Simulation summary

When an O vacancy near the interface of SiO2 on GaN(1-100) (4.5 Å into the amorphous SiO2 from interface 1, at a site bonded to 2 Si) is calculated with TASK (remark: one site in one model; a metastable level in HSE06; not converged with the cell's size; the same calculation in HSE06 missed its lab check), the Fermi level position above the GaN VBM where the stable charge state changes between +2 and +1 is 1.33 eV.
When an N vacancy decorated with 2 H atoms in the interfacial region of Si3N4 on the polar faces of GaN (1.5 Å into amorphous Si3N4 from interface 1 (Ga face, (0001), of GaN)) is calculated with DFT-r2SCAN (remark: one site in one model; a metastable level in HSE06; the passivant doesn't stay bonded at the defect; the defect moves or rebonds away from this site; the same calculation in HSE06 missed its lab check), the Fermi level position above the GaN VBM where the stable charge state changes between +3 and +2 is 1.20 eV.